DFT results

Crystal, System, Method, Remark, ¹⁷O C_Q [MHz]
reduced-density amorphous InGaZnO₄ (ρ = 5.53 g cm⁻³), "O atom (bonded to 2 Ga; 2.83 Å from the defect) at interstitial H (charge -1; as H on metal; nearest metals Ga at 1.5 Å, Ga at 2.5 Å, Ga at 2.6 Å, Zn at 3.2 Å and Ga at 3.4 Å)", LAK on r2SCAN geometries, such values missed their lab check; a learned potential made the glass; usually not the lowest form at this charge; includes a lasting rearrangement of the glass, -6.26